Simulation summary

At the DFT (LDA) level, K4NiPdTe4 (space group C2/m) (remark: doubtful: it includes the strain energy of another functional's geometry) shows a ΔH_mix relative to K2PdTe2 (Immm) and K2NiTe2 (Immm) of -0.700 meV atom⁻¹.